compound	system	method	remark	result
the reaction O2* → 2 O* on Rh(111) precovered with 1.9 (Cp) per nm²	1.57 nm² cell	optB88-vdW//rev-vdW-DF2	the same calculation in rev-vdW-DF2 missed its lab check on clean surfaces' barriers; any barrier to entering the layer is left out	saddle-point energy with respect to the gaseous reactant -1.93 eV
the reaction SiH4* → SiH3* + H* on Si-terminated C54-TiSi2(111) precovered with 17.6 Ti per nm²	1.36 nm² cell	r2SCAN+rVV10//rev-vdW-DF2	the same calculation in rev-vdW-DF2 missed its lab check on clean surfaces' barriers; the program warned about an electronic state; the saddle is mainly another motion than the bond's breaking	saddle-point energy with respect to the gaseous reactant -0.46 eV
cyclo[C(CH2CH3)CH2CH2CH2CH]* -> cyclo[C(CH2CH3)CH2CH2CHCH]* + H* on Si-terminated CoSi2(111)	-	RPBE//rev-vdW-DF2	-	saddle-point energy with respect to the gaseous reactant 1.49 eV
reaction Ru(PhEt)(chd)* → Ru(chd)* + PhEt* on Ru(0001) precovered with 5.0 H per nm²	1.59 nm² cell, PhEt: ethylbenzene, chd: 1,3-cyclohexadiene	r2SCAN+rVV10//rev-vdW-DF2	the same calculation in rev-vdW-DF2 missed its lab check on clean surfaces' barriers; the search may have missed a lower arrangement of the layer; the path may rise further; any barrier to entering the layer is left out; only an estimate, as no saddle converged	saddle-point energy with respect to the gaseous reactant -1.26 eV
dissociation of adsorbed N$_2$H$_4$ into 2 adsorbed NH$_2$ on Mo(110) at a Br precoverage of 6.2 nm⁻²	cell cross-section 1.12 nm^2	rev-vdW-DF2	this method missed its lab check on clean surfaces' barriers; any barrier to entering the layer is left out	saddle-point energy with respect to the gaseous reactant -0.97 eV
surface reaction SiCl4_ad → SiCl3_ad + Cl_ad on Si-terminated MoSi2(112) (tetragonal phase) in the presence of 12.1 coadsorbed O per nm²	1.24 nm² cell	optB88-vdW//rev-vdW-DF2	the same calculation in rev-vdW-DF2 missed its lab check on clean surfaces' barriers; the layer has a lower arrangement that the search missed; the surface itself rearranges; may include a further rebuilding of the surface	saddle-point energy with respect to the gaseous reactant 0.64 eV; change in transition-state energy from the clean surface, with both energies relative to the gas 0.28 eV
CH3CH(CH3)OH* → CH3CH(CH2)OH* + H* on Ir(111) precovered with 11.6 F/nm²	1.03 nm² cell	rev-vdW-DF2	this method missed its lab check on clean surfaces' barriers; any barrier to entering the layer is left out	saddle-point energy with respect to the gaseous reactant -1.81 eV
breakup of adsorbed SiI3N(C(CH3)(NCH(CH3)2))(CH(CH3)2) into surface-bound iPr-amd and SiI3 fragments on the Ni-terminated δ-Ni2Si(100) slab (bulk axes b < a < c)	iPr-amd: N,N'-diisopropylacetamidinate	optB88-vdW//rev-vdW-DF2	the same calculation in rev-vdW-DF2 missed its lab check; the path may rise further; only an estimate, as no saddle converged; further bonds break past the saddle	saddle-point energy with respect to the gaseous reactant -2.03 eV
CH3F* dissociation to CH3* + F* on the RhAl(110) surface exposing both Al and Rh	-	RPBE//rev-vdW-DF2	-	saddle-point energy with respect to the gaseous reactant 0.95 eV
reaction Cu(P(CH3)3)(acac)* → Cu(acac)* + P(CH3)3* on Al-terminated θ-CuAl2(001)	acac: acetylacetonate	RPBE//rev-vdW-DF2	the barrier may be far too high, as the path may not begin at the reactant's lowest pose	saddle-point energy with respect to the gaseous reactant -0.97 eV
step Al(acac)I2_ad → Al(acac)I_ad + I_ad on the Al/Ni-terminated NiAl(110) slab	acac: acetylacetonate	RPBE//rev-vdW-DF2	-	saddle-point energy with respect to the gaseous reactant 1.58 eV
H loss from adsorbed Co(CH2CHCH2)(CO)3 to give Co(CH2CHCH)(CO)3* and H* on the Co/Si termination of CoSi(100) in the presence of preadsorbed Si (14.1 atoms nm⁻²)	1.56 nm² cell	r2SCAN+rVV10//rev-vdW-DF2	the same calculation in rev-vdW-DF2 missed its lab check on clean surfaces' barriers; the surface itself rearranges; the slab's lower magnetic state isn't used	saddle-point energy with respect to the gaseous reactant 0.38 eV
ligand dissociation step Al[MeC(NiPr)2]I2* → AlI2* + MeC(NiPr)2* on the Al/Co-terminated (110) facet of CoAl	iPr-amd: N,N'-diisopropylacetamidinate	optB88-vdW//rev-vdW-DF2	the same calculation in rev-vdW-DF2 missed its lab check; only an estimate, as no saddle converged; further bonds break past the saddle	saddle-point energy with respect to the gaseous reactant 0.04 eV
elementary step CH3CH2CH3* → CH3CH2CH2* + H* on the Al-terminated (110) surface of γ-TiAl	-	RPBE//rev-vdW-DF2	-	saddle-point energy with respect to the gaseous reactant 1.85 eV
the reaction CH3NH2* → CH3* + NH2* on Al-terminated RuAl(100)	-	rev-vdW-DF2	this method missed its lab check	saddle-point energy with respect to the gaseous reactant 0.69 eV
dissociation of cyclo[C(CH2CH3)(SiCl3)CHCHCHCH]* into cyclo[C(CH2CH3)(SiCl2)CHCHCHCH]* and Cl* on the Ru/Si-terminated (110) slab of CsCl-type RuSi	-	RPBE//rev-vdW-DF2	-	saddle-point energy with respect to the gaseous reactant 1.96 eV
the reaction SiH3OC(CH3)(CHC(CH3)(O))* → acac* + SiH3* on Si-terminated NiSi2(111)	acac: acetylacetonate	r2SCAN+rVV10//rev-vdW-DF2	the same calculation in rev-vdW-DF2 missed its lab check	saddle-point energy with respect to the gaseous reactant -0.97 eV